Simulation summary

Compound, Case, Method, Remark, Energetically favored charge state across the whole 4H-SiC bandgap [e]
substitutional Ge at the Si site near the interface between SiO2 and the polar faces of 4H-SiC, "1.1 Å into the amorphous SiO2 from interface 2, the C face, (000-1), of 4H-SiC against SiO2, at a site bonded to 1 C + 3 O", DFT-r2SCAN, one site in one model; shallow levels aren't counted, 0.00